Formula & Space group & Functional & Electron density-of-states effective mass on the n side [m₀] & Calculated difference between the lowest direct and fundamental band gaps (E_dir − E_g) [eV] \\
\hline
tetragonal SnZnBeGeAs4 & #82 & HSE06 with spin-orbit coupling & 0.57 & 0.04 \\
Be2InGa3Sn2As8 & P2 & HSE06 with spin-orbit coupling & 0.26 & 0.12 \\
SbSeS5 & P1 & HSE06 with spin-orbit coupling & 1.88 & 0.02 \\
chalcopyrite BeSiAs2 & - & HSE06 with spin-orbit coupling & 0.92 & 0.00 \\